* Si dangling bond with one O and two C back-bonds close to the interface between a SiO2 overlayer and 3C-SiC(001), 0.8 Å into the 3C-SiC from interface 2, total charge 0, reaction: Si• + H2 → Si-H + H: r2SCAN+rVV10 + transition-state theory with a kT/h prefactor (remark: one path at one site in one model; the same calculation in HSE06 missed its lab check) log10 k_f (k_f in s⁻¹, ZPE-corrected) at 125 °C -2.2, log10 k_f (k_f in s⁻¹, ZPE-corrected) at 400 °C 4.2
* cubic C (space group Fd-3m, No. 227), Ga(C), charge 0, spin 1/2, about C3v symmetry, nucleus: C with 4 C at 1.52 to 1.55 Å, 5.29 Å from the atom with the most spin, mean of 3 alike: HSE06 ¹³C hyperfine tensor eigenvalue with the smallest absolute value 1.73 MHz, A(¹³C) principal value (second largest in magnitude) 1.81 MHz, ¹³C hyperfine principal value A_zz (largest in magnitude) 5.47 MHz, core-polarization correction to the ¹³C Fermi-contact hyperfine coupling -1.12 MHz